DFT results

CuVMoO₆ [P-1] by r²SCAN+U+rVV10 => E_f -1.8 eV atom⁻¹
Ti₈C₂N₃ [C2/m] by r2SCAN meta-GGA => magnetization M 0.0 μB per atom
Na₃SbO [C2/m] by r²SCAN+rVV10 => E_f -1.1 eV atom⁻¹
SrSc₃InO₂ [P4/nmm] by r2SCAN meta-GGA => cell volume per atom 19 Å³ per atom
perovskite barium hafnium sulfide by HSE06 hybrid DFT => calculated Eg 2.0 eV
TiPt₅Si [I4/mmm], (114) facet by r2SCAN meta-GGA => surface energy γ 2.0 J m⁻²
AgIrO₃ [F-43m] by r2SCAN meta-GGA => ρ 9.06 g/cc, E_compound − E_competing phases 22 meV per atom, cohesion energy 4.32 eV atom⁻¹, DOS at EF 0.38 per eV per atom
Ba₄Ga₂O₇ [P2₁/c], (100) facet by r2SCAN meta-GGA => surface energy γ 0.6 J m⁻²
MnNi₂Ga₃ [P-3m1] by r2SCAN meta-GGA => ρ 8.25 g/cc, E_compound − E_competing phases 112 meV per atom, cohesion energy 3.78 eV atom⁻¹, DOS at EF 0.39 per eV per atom
Ca₃Ga₂Sn₃O₁₂ [I4₁/acd] by r2SCAN meta-GGA => E_f -2.4 eV atom⁻¹
Sc₂ThN₃ [P-3m1] by r2SCAN meta-GGA => surface energy for the energetically favored orientation and termination 0.96 J m⁻², electron work function for the energetically most favorable surface orientation and termination 1.88 eV
K₂Zn₃H₈ [P2₁/c], neutral Zn vacancy (VZn) by r2SCAN meta-GGA => change in net magnetic moment per vacancy 0.00 Bohr magnetons
NaZn5V5O17(SO4) [P1] by r²SCANh => magnetization M 0.0 μB per atom
Ac₂Te₃ [Fddd], without spin polarization by r²SCAN+rVV10 => E_f -1.8 eV atom⁻¹
In(OH)₂F [Pmn2₁] by HSE06+D3 => cell volume per atom 10 Å³ per atom
Rb₃KV₄F₂₄ [R-3] by r2SCAN meta-GGA => cell volume per atom 15 Å³ per atom
GeSbO₃(AsO₄) [P2₁] by G0W0@r²SCAN => quasi-particle gap from single-shot GW 5.22 eV
HfPd₅Tl₂ [I4/mmm] by r2SCAN meta-GGA => E_f -0.4 eV atom⁻¹
Na₂BiCu₄O₈ [P2₁/c] by r2SCAN meta-GGA => bulk modulus B0 73 GPa
Y₂Os₃BeSi₄ [P-4m2] by r2SCAN meta-GGA => shear modulus G 75 GPa, elastic modulus (E) 194 GPa
LiMgCd3Zn3InS9 [Pm], (001) surface by r²SCAN+rVV10 => semilocal ionisation potential IP = E_vac − EV 6.80 eV, electron affinity (semilocal DFT) 4.88 eV
Zn₁₅Hf₁₆OsO₄₈ [P1], (011) facet by r2SCAN meta-GGA (remark: perhaps lowered by a distortion) => surface energy γ 1.6 J m⁻²
MgTiN2 [I41/amd] by vdW-DF-cx => cell volume per atom 10 Å³ per atom
BaNi₂Pt₆HgSi₈ [P1] by DFT (PBEsol) => ρ 9.99 g/cc, E_compound − E_competing phases 72 meV per atom, DOS at EF 0.19 per eV per atom
Cs₁₈Ti₄O₁₇ [P-1] by r2SCAN meta-GGA => ρ 4.67 g/cc, cohesion energy 4.15 eV atom⁻¹
K2Cu2ThS4 [C2/m], neutral S vacancy by r2SCAN meta-GGA => change in net magnetic moment per vacancy 0.00 Bohr magnetons
Ag₂MgSnO₄ [C2/c] by r²SCAN+rVV10 => cell volume per atom 13 Å³ per atom
beta-osmium tetraphosphide by RPBE => DFT (RPBE) adsorption energy for H* -0.47 eV
Be₃ZnGa₄As₄Te₄ [P222₁] by r2SCAN meta-GGA => cell volume per atom 23 Å³ per atom
NaYMnO₄ [Pbcm] by r2SCAN meta-GGA => E_f -2.7 eV atom⁻¹
vanadium dioxide fluoride [P2₁2₁2₁] by r²SCAN+rVV10 => shear modulus G 29 GPa, elastic modulus (E) 71 GPa
LaPd₃Si [P4mm] by DFT (PBEsol) => magnetization M 0.0 μB per atom